With r2SCAN meta-GGA, we obtain for YZrZn₁₇ (space group R3m) an absorption cross section per particle volume (C_abs/V) for a small sphere immersed in water, 400 to 700 nm of 8.6 μm²/μm³ and an absorption cross section per particle volume (C_abs/V) for a small sphere immersed in water, 700 to 1350 nm of 4.4 μm²/μm³.